Computed values

monoclinic PdV2AsTe (P21/m) | SG4 | computed VBM–CBM gap: 0.00 eV
orthorhombic tribromofluoromethane (CBr3F) (Pnma), external pressure of 3 GPa | rVV10 | direction-averaged hole mass mh (harmonic mean): 2.141 m₀
Cs2MnF6 (P-3m1), +2% biaxial strain in the (0001) plane, other dimensions held | B1WC | computed VBM–CBM gap: 5.00 eV
rhombohedral LaCuF6 (R-3) | LDA+U | max. atomic spin moment ms: 1.171 μB